Calculated properties

RPBE run on L12 Al3Sc, Ga substitutional on Sc (remark: not checked against measurements) finished: triply degenerate eigenvalue of the elastic dipole tensor (> 0 for dilatation of the crystal) = 1.3 eV
PBE0-D3(BJ) run on gaseous Ta(SiMe3)Cl4 finished: R(Ta-Si), central atom-ligand = 2.668 Å, shortest Ta-Cl distance, centre to ligand = 2.273 Å, longest Ta–Cl distance from central atom to ligand = 2.296 Å, intrinsic atomic orbital charge on the central Ta = 1.10 e, central-atom Ta charge from Bader charge analysis = 2.06 e
r2SCAN-D4//ωB97X-D3(BJ) run on gaseous SeCl(SH), name: chloro(sulfanyl)selenium (remark: not checked against measurements) finished: vertical ionization energy = 9.12 eV, AIE = 8.79 eV, VEA = 0.54 eV, EA_ad = 1.99 eV, vertical detachment energy of the anion = 3.24 eV
LAK on r2SCAN geometries run on low-density amorphous InGaZnO4 (5.53 g/cm³), Ga atom (bonded to 4 O; 2.60 Å from the defect) at an O vacancy (charge 0; the missing O was bonded to 1 In, 1 Ga and 1 Zn; nearest metals Zn at 2.2 Å, In at 2.2 Å, Ga at 2.6 Å, Zn at 3.2 Å and Zn at 3.3 Å) (remark: such values missed their lab check; a learned potential made the glass; it may ionize in a larger cell) finished: gallium-71 quadrupolar coupling C_Q = 19.5 MHz
r2SCAN+rVV10 run on hydroxylated monoclinic ZrO2(-111), with 4.5 bridging OH per nm², reaction O-Hf(NMe2)3* + H2O → O-Hf(NMe2)2(OH)* + HNMe2 (co-reactant's ligand exchange; following O-H* + Hf(NMe2)4 → O-Hf(NMe2)3* + HNMe2; the grafted Hf is bonded to two O of the surface), 1.33 nm² cell (remark: not checked against measurements) finished: pre-reaction adsorption energy, negative when bound = -1.25 eV, ΔE_rxn from the separated reactants to the separated products = -0.72 eV, overall reaction energy at the best site found, separated reactants to separated products = -0.84 eV, energy change from separated reactants to products still adsorbed on the surface = -0.98 eV, energy required to desorb the gaseous product = 0.26 eV
r2SCAN run on tetragonal (P42/nmc) Hf0.5Zr0.5O2 with Gd on 12.5% of the cation sites and compensating vacancies on 3.12% of the O sites, clamped to the polar phase's (001) plane at -2% biaxial strain, in its own lowest orientation, one quasi-random Hf14Zr14Gd4O62 cell (remark: not checked against measurements; the tetragonal cell is distorted, and is tetragonal only on average; nearer to cubic than to tetragonal) finished: one third of the trace of the optical dielectric tensor = 4.79
rev-vdW-DF2 run on SiI3OH adsorbed on Si-terminated Mo3Si(110) (remark: this method missed its lab check) finished: chemisorption or physisorption energy (negative if bound) = -2.35 eV, E_f (vs. H2O(g), SiH4(g), HI(g), H2(g)) = -5.16 eV
r2SCAN (VASP) run on Si [Fd-3m], Cu interstitial at an extrinsic (111) SF, q = +1, with respect to the lowest-energy site in the bulk (remark: not checked against measurements; the reference site may not be converged) finished: site energy ΔE for 6-fold Si coordination, 0.0 Å from the central plane of the planar defect = 0.021 eV, site energy ΔE for 4-fold Si coordination, 0.4 Å from the central plane of the planar defect = -0.048 eV, site energy ΔE for 6-fold Si coordination, 1.7 Å from the central plane of the planar defect = 0.003 eV, lower of 2 distinct segregation energies at 3.1 Å from the fault centre with 6 silicon neighbours = 0.035 eV, site energy at 3.1 Å from the fault center with 6 Si neighbors (higher of 2 distinct values) = 0.221 eV, site energy ΔE for 6-fold Si coordination, 4.6 Å from the central plane of the planar defect = 0.009 eV
HSE06 ΔSCF on r2SCAN geometries run on amorphous indium gallium zinc oxide with an atomic ratio of In:Ga:Zn = 1:1:2, O atom (neighbours Ga at 1.88 Å (which has 4 O), Zn at 1.99 Å (5 O), Zn at 2.18 Å (4 O), In at 2.23 Å (6 O); 2.59 Å from the defect) at interstitial H (charge -1; as H on metal; nearest metals Zn at 1.7 Å, In at 2.1 Å, Zn at 2.3 Å, Ga at 2.6 Å and In at 3.2 Å) (remark: not checked against measurements; a learned potential made the glass; usually not the lowest form at this charge; without the cell's charged background, about 0.2 eV higher per unit of positive charge) finished: O 1s core-level binding energy shift relative to the O average in the defect-free film = 0.02 eV
rev-vdW-DF2 run on (101)-oriented alpha-cristobalite SiO2 with 4.9 Q3 Si-OH surface sites per nm², band of the O-H stretch of weakly hydrogen-bonded OH bonded to Si (the lower in wavenumber of 2 such; one mode per cell) at the reacting site before the step Hf-O-H* + ZrCl4 → Hf-O-ZrCl3* + HCl (earlier: HfCl4 binds at O-H and loses Cl as HCl, then H2O replaces the grafted group's Cl with OH, releasing HCl (three times)), slab model with a cell area of 1.6 nm² finished: mean bond distance of the stretching bonds = 0.981 Å
r2SCAN run on amorphous In-Ga oxide (In:Ga = 3:1), O atom (bonded to 3 In and 1 Ga; 2.91 Å from the defect) (the higher in coupling of 2 such) at an O vacancy holding one H (charge +1; as H on metal; the missing O was bonded to 3 In and 1 Ga; nearest metals In at 2.0 Å, In at 2.2 Å, In at 2.3 Å, Ga at 2.9 Å and In at 3.7 Å) (remark: such values missed their lab check; a learned potential made the glass; the sign means little, as η is near 1) finished: ¹⁷O C_Q = 2.86 MHz, EFG tensor asymmetry = 0.98
r2SCAN+rVV10 run on cation-deficient wurtzite GaN with 6.25% of cation sites vacant to compensate Hf on 18.8% of cation sites, cell and ions relaxed to zero stress, one Ga36Hf9N48 SQS cell, single ferroelectric domain (remark: functionals disagree widely) finished: clamped-ion piezoelectric coefficient e33 = -0.74 C/m2, internal-strain part of the piezoelectric stress constant e33 = 1.92 C/m2
r2SCAN run on In2O3 in the amorphous phase, O atom (neighbours In at 2.08 Å (which has 5 O), In at 2.09 Å (6 O), In at 2.21 Å (5 O); 3.62 Å from the defect) at an O vacancy holding one H (charge +1; as H on metal; the missing O was bonded to 3 In; nearest metals In at 2.1 Å, In at 2.3 Å, In at 3.1 Å, In at 3.7 Å and In at 3.9 Å) (remark: such values missed their lab check; a learned potential made the glass; includes a lasting rearrangement of the glass) finished: ¹⁷O C_Q = 4.62 MHz, EFG tensor asymmetry = 0.35
optB88-vdW//rev-vdW-DF2 run on MoI4 [Cmc21] (remark: not checked against measurements; open d shells are described poorly without a U) finished: heat of formation at 298 K from solid molybdenum and I2 gas at 1 bar, with harmonic phonons = -0.536 eV atom⁻¹
PBEsol + transition-state theory with r2SCAN vibrations run on Al8 Mo3 [C2/m], Al vacancy defect, angle between the a and c axes of 101° (remark: the same calculation in r2SCAN missed its lab check on diffusion in compounds) finished: log10(D_defect,a / cm² s⁻¹) at 300 °C = -10.5
PBEsol ΔSCF on r2SCAN+rVV10 geometries run on O-precovered Ru(0001) (0.25 ML, hcp sites, 2×2), N atom (in FN; bonded to F, and to 3 Ru of the surface) of reacted NF3 (split into FN (on Ru) and 2 × F (on Ru)), 0.99 nm⁻² coverage (remark: its lab check passed, but had no case like this; other products may be lower) finished: N 1s XPS peak position on a Fermi-referenced binding-energy scale calibrated with one measured line = 399.30 eV
r2SCAN+rVV10 with HSE06 band edges run on As1 In4 P3 [P-43m], C interstitial, chemically ordered alloy, growth conditions giving the lowest formation energy, Δμ(C) = 0 eV with respect to elemental C (remark: a lower state may be missing; not checked against measurements) finished: formation energy in the +2 charge state with the Fermi level at the valence band maximum = 3.62 eV, formation energy in the +1 charge state with the Fermi level at the valence band maximum = 3.77 eV, formation energy in the 0 charge state with the Fermi level at the valence band maximum = 4.31 eV, formation energy in the -1 charge state with the Fermi level at the valence band maximum = 5.68 eV, midgap formation energy = 4.31 eV
LDA run on LaScO3 with the perovskite structure, (001)-oriented film under -1% biaxial strain, space group P21/m, pseudocubic axes with a ≤ b, single domain, 0 K, constant strain (remark: not checked against measurements) finished: Tr(ε_static)/3 = 28.7, out-of-plane static dielectric constant = 30.5, static dielectric constant ε0 in the a direction = 26.8, total (electronic + ionic) dielectric constant along b = 28.9, static dielectric constant along c = 30.5
r2SCAN run on CsCl-type NiAl(110) with 6.5 N atoms per nm², deposited at random and annealed, mean of 2 samples, 93 Å² surface cell (remark: some of the deposited atoms didn't stay) finished: mean interatomic distance of bonded Al–N pairs linking added atoms and substrate = 1.86 Å, mean interatomic distance of bonded Ni–N pairs linking added atoms and substrate = 1.94 Å
RPBE ΔSCF on r2SCAN+rVV10 geometries run on bare Mo(110), F atom (bonded to Hf, and to Mo of the surface; one of 3 alike) of intact adsorbed HfF4, coverage 0.89 per nm² (remark: its lab check passed, but had no case like this) finished: F 1s XPS peak position on a Fermi-referenced binding-energy scale calibrated with one measured line = 684.70 eV
HSE06 run on α-Al2O3 [R-3c], C substitutional on O next to an O vacancy defect, minimum-energy configuration at every charge state (remark: not checked against measurements) finished: ΔV_rel (q = +1, EF = EV) = 7.8 Å3, V_rel (q = +1, EF = CBM) = 16.0 Å3
PBE0-D3(BJ) on r2SCAN+rVV10 geometries run on CH2-bridged OSG (SiCOH) with CH2 at 25% of the bridging sites (modeled as Si32C16O48H32), reaction Si-O + HCl → Si-Cl + H-O of one molecule with one Si-O bond, at one Si–O–Si linkage of 130°, 1.63 Å breaking bond selected for a low-energy saddle point, target Si bonded to 3 O and 1 C, leaving O to 2 Si (remark: the same calculation in r2SCAN+rVV10 missed its lab check on reaction energies; the glass is a bond-switching model; the attacked bond doesn't fully break) finished: E(product) − E(empty glass) − E(free molecule) = 0.53 eV
LDA run on polar orthorhombic (Pca21) ZrO2 with Gd on 6.25% of the cation sites, Ti on 3.12% of the cation sites and compensating vacancies on 1.56% of the O sites, stress-free, one quasi-random Zr29Gd2TiO63 cell, uniform polarization reversal with oxygen crossing the cation planes, through Pbcm (remark: not checked against measurements) finished: switching barrier Eb = 123.0 meV per formula unit, reaction energy of polarization switching, E_final − E_initial, without dopant rearrangement = 6.3 meV per formula unit, c-axis spontaneous polarization, half the polarization change on switching = 67.2 μC/cm2
r2SCAN run on Pt [Fm-3m], P on Pt's site at the intrinsic stacking fault on (111) finished: phosphorus Bader net charge at the nearest site to the fault plane = 0.50 e, nearest-neighbour distance of P at the site closest to the fault plane = 2.288 Å, Q_Bader(P), far from the fault = 0.44 e, shortest interatomic distance to P at a site far from the fault = 2.281 Å, relaxation volume at a bulk-like site far from the fault plane = 1.6 Å3